DFT results

Task: estimate the r2SCAN+rVV10 result for Pt(MeCp)Me3 adsorbed on fluorinated rutile SnO2(110), with 4.7 terminal F and 4.7 bridging F per nm² (not dissociated, surface concentration 0.78E14 cm-2) (remark: the gap nearly closes, so it's sensitive to the cell and method).
Answer: shortest adsorbate-surface H(ads)···F(surf) contact (non-bonded) 2.31 Å, maximum change in C–C bond length upon adsorption -0.031 Å and largest change in Pt–C bond distance upon adsorption 0.028 Å

Task: estimate the r2SCAN+rVV10 result for Pt(MeCp)Me3 adsorbed on fluorinated anatase TiO2(101), with 5.2 terminal F and 5.2 bridging F per nm² (coverage 0.86 per nm², intact) (remark: the gap nearly closes, so it's sensitive to the cell and method).
Answer: shortest adsorbate-surface H(ads)···F(surf) contact (non-bonded) 2.27 Å, largest change in Pt–C bond distance upon adsorption 0.045 Å and maximum change in C–C bond length upon adsorption 0.019 Å

Q: What does r2SCAN+rVV10 give for TiN(111) with a full layer of F in place of the next N layer, with adsorbed HBr (not dissociated, surface concentration 1.08E14 cm-2) (remark: an idealized termination)?
A: The shortest adsorbate-surface H(ads)···F(surf) contact (non-bonded) is 2.22 Å and the largest change in Br–H bond distance upon adsorption is 0.003 Å.